- short-circuited TiN(111)/HfO₂(001)/TiN(111) capacitor with a polar Pca2_1 film and Ti-terminated electrodes, 8 cation planes thick, rock-salt TiN strained to fit the film, abrupt single-domain model, polarization counted from cubic fluorite, with 1/2 O added for each outermost cation at its top interface, at the bottom electrode: RPBE on r²SCAN+rVV10 geometries (remark: the same calculation in r2SCAN+rVV10 missed its lab check; includes any change in the interface's bonding) change in the electron barrier on polarization switching (pointing away from the electrode minus toward it) -0.24 eV
- short-circuited Pt/o-Hf₀.₅Zr₀.₅O₂/Pt heterostructure (polar Pca2_1 phase, all layers (111)-oriented), 6 cation planes thick, ordered alloy, fcc Pt strained to fit the film, abrupt single-domain model, polarization counted from cubic fluorite, with 1/2 O added and 1/2 H added for each outermost cation at its top interface, at the bottom electrode: RPBE on r²SCAN+rVV10 geometries (remark: the same calculation in r2SCAN+rVV10 missed its lab check; an electrode reconstructed; includes any change in the interface's bonding) change in the electron barrier on polarization switching (pointing away from the electrode minus toward it) 0.12 eV
- short-circuited metal-insulator-metal stack (metal: Mo(110), insulator: wurtzite Al₀.₆₇Sc₀.₃₃N(0001)), 8 cation planes thick, ordered alloy with zigzag chains of the rarer cation, bcc Mo strained to fit the film, abrupt single-domain model, with W in place of the metal of the electrode's first plane at its top interface, at the top electrode: RPBE on r²SCAN+rVV10 geometries (remark: the same calculation in r2SCAN+rVV10 missed its lab check; includes any change in the interface's bonding) change in the electron barrier on polarization switching (pointing away from the electrode minus toward it) -0.47 eV
- (111)-oriented polar orthorhombic Hf₀.₅Zr₀.₅O₂ (space group Pca2_1) between short-circuited (0001)-oriented ruthenium electrodes, 6 cation planes thick, ordered alloy, hcp Ru strained to fit the film, abrupt single-domain model, polarization counted from cubic fluorite, with Hf in place of all the outermost cations at its top interface, at the top electrode: r²SCAN+rVV10 (remark: this method missed its lab check; includes any change in the interface's bonding) change in the electron barrier on polarization switching (pointing away from the electrode minus toward it) -0.17 eV, effective screening length -0.021 Å